{"formula": "Ni7B3", "sg": "P63mc", "case": "neutral Ni vacancy (site 3 of 3), 40-atom cell, B-rich", "xc": "PET-OMAD-S (machine-learned potential)", "formation energy [eV]": 1.19}
{"formula": "ordered Hf₀.₇₅Ti₀.₂₅O₂", "sg": "P4̄3m, no. 215", "case": "neutral Hf self-interstitial (Hfᵢ), 24 atoms per supercell, pure elements as reference", "xc": "HSE06", "remark": "doubtful: two programs disagree under PBEsol", "formation energy [eV]": 4.11}
{"formula": "Sc₂IrCrO₈ (scandium iridium chromium oxide)", "sg": "Cmmm, no. 65", "case": "neutral vacancy on the O sublattice (V_O) (next to 1 Cr and 2 Sc), 24 atoms per supercell, pure elements as reference", "xc": "r²SCAN", "formation energy [eV]": 2.19}
{"formula": "intermetallic VMn₂Zn", "sg": "P4/mmm, no. 123", "case": "neutral vanadium-on-Zn antisite defect, 32 atoms per supercell, pure elements as reference", "xc": "WC", "remark": "doubtful: it includes the strain energy of another functional's geometry", "formation energy [eV]": 0.01}
{"formula": "ordered ZrTa₀.₅Nb₀.₅Te₄", "sg": "P3̄m1, no. 164", "case": "neutral Nb-on-Zr antisite defect (Nb_Zr), 36 atoms per supercell, pure elements as reference", "xc": "HSE06+D3(BJ)", "remark": "doubtful: it includes the strain energy of another functional's geometry", "formation energy [eV]": 1.99}
{"formula": "BaIn₂Te₄ (barium indium telluride)", "sg": "P4/nbm, no. 125", "case": "neutral vacancy on the In sublattice (V_In) (site 1 of 2), 28 atoms per supercell, pure elements as reference", "xc": "HSE06", "remark": "doubtful: it includes the strain energy of another functional's geometry", "formation energy [eV]": 3.26}
{"formula": "Y2AuIn8", "sg": "P4/mmm", "case": "neutral C interstitial, 33-atom cell, from the pure elements", "xc": "r²SCAN", "formation energy [eV]": 2.03}
{"formula": "CaMg₃O₄ (calcium magnesium oxide)", "sg": "Pmmm, no. 47", "case": "neutral vacancy on the O sublattice (V_O) (site 3 of 3), 32 atoms per supercell, pure elements as reference", "xc": "BEEF-vdW", "formation energy [eV]": 6.74}
{"formula": "Zr2VCN2", "sg": "P3m1", "case": "neutral N vacancy (next to 6 Zr), 24-atom cell, from the pure elements", "xc": "LDA", "remark": "doubtful: it includes the strain energy of another functional's geometry", "formation energy [eV]": 4.03}
{"formula": "HfSeTe", "case": "neutral vacancy on the Hf sublattice (V_Hf) (next to 3 Se and 3 Te) in a sheet, 27 atoms per supercell, pure elements as reference", "xc": "PET-OMat-S+D3(BJ) (machine-learned potential)", "formation energy [eV]": 4.80}
{"formula": "intermetallic TiAgAl₂", "sg": "P4mm, no. 99", "case": "neutral vacancy on the Al sublattice (V_Al) (next to 8 Al and 4 Ti), 32 atoms per supercell, pure elements as reference", "xc": "HSE06", "remark": "doubtful: it includes the strain energy of another functional's geometry", "formation energy [eV]": 1.81}
{"formula": "ordered GeSb₂Se₀.₅Te₃.₅", "sg": "Pm, no. 6", "case": "neutral Sb-on-Ge antisite defect (Sb_Ge) (site 1 of 2), 28 atoms per supercell, pure elements as reference", "xc": "r²SCAN+rVV10", "formation energy [eV]": 0.33}
{"formula": "YF₃ (yttrium fluoride)", "sg": "P3̄c1, no. 165", "case": "neutral vacancy on the F sublattice (V_F) (next to 6 F and 3 Y), supercell of 24 atoms, under fluorine-rich conditions", "xc": "HSE06", "remark": "doubtful: it includes the strain energy of another functional's geometry", "formation energy [eV]": 6.36}
{"formula": "ordered InTe₀.₃₇₅Se₀.₅S₀.₁₂₅", "sg": "P3m1, no. 156", "case": "neutral vacancy on the In sublattice (V_In) (site 4 of 8), 48 atoms per supercell, pure elements as reference", "xc": "PET-OMat-S+D3(BJ) (machine-learned potential)", "formation energy [eV]": 2.66}
{"formula": "Ga₅In₂P₄As₃", "sg": "Cm, no. 8", "case": "neutral vacancy on the P sublattice (V_P) (site 3 of 4), 28 atoms per supercell, pure elements as reference", "xc": "vdW-DF3-opt1", "remark": "doubtful: it includes the strain energy of another functional's geometry", "formation energy [eV]": 3.25}
{"formula": "BaSnZnSb2", "sg": "Cc", "case": "neutral Sn-on-Zn antisite, 30-atom cell, from the pure elements", "xc": "r²SCAN", "formation energy [eV]": 1.01}
{"formula": "SrPtAl6", "sg": "P4/mmm", "case": "neutral H interstitial, 32-atom cell, from the pure elements", "xc": "GGA-PBEsol", "formation energy [eV]": 0.46}
{"formula": "TaMnTe₂ (tantalum manganese telluride)", "case": "neutral vacancy on the Mn sublattice (V_Mn) in a sheet, 32 atoms per supercell, pure elements as reference", "xc": "GGA-PBEsol", "formation energy [eV]": 0.61}
{"formula": "ScTe (scandium telluride)", "sg": "P4/nmm, no. 129", "case": "neutral Te-on-Sc antisite defect (Te_Sc), supercell of 32 atoms, under scandium-rich conditions", "xc": "GGA-PBEsol", "formation energy [eV]": 4.14}
{"formula": "BaPtBiO₆ (barium platinum bismuth oxide)", "sg": "P312, no. 149", "case": "neutral interstitial Cu (Cuᵢ), 27 atoms per supercell, pure elements as reference", "xc": "SevenNet-l3i5 (machine-learned potential)", "formation energy [eV]": -0.85}
{"formula": "GaAlS₃ (gallium aluminum sulfide)", "sg": "Pnma, no. 62", "case": "neutral interstitial Li (Liᵢ), 40 atoms per supercell, pure elements as reference", "xc": "GGA-PBEsol", "formation energy [eV]": -0.47}
{"formula": "TaMo₂N₃ (tantalum molybdenum nitride)", "sg": "P3̄1m, no. 162", "case": "neutral vacancy on the N sublattice (V_N), 36 atoms per supercell, pure elements as reference", "xc": "MACE-MPA-0 (machine-learned potential)", "formation energy [eV]": 1.65}
{"formula": "RbNaCuAs (rubidium sodium copper arsenide)", "sg": "P2₁/m, no. 11", "case": "neutral vacancy on the As sublattice (V_As), 32 atoms per supercell, pure elements as reference", "xc": "r²SCAN", "formation energy [eV]": 3.73}
{"formula": "ordered Cd₀.₅Zn₀.₅In₂O₄", "sg": "R3m, no. 160", "case": "neutral Cd-on-Zn antisite defect (Cd_Zn), 56 atoms per supercell, pure elements as reference", "xc": "vdW-DF3-opt1", "remark": "doubtful: it includes the strain energy of another functional's geometry", "formation energy [eV]": 0.74}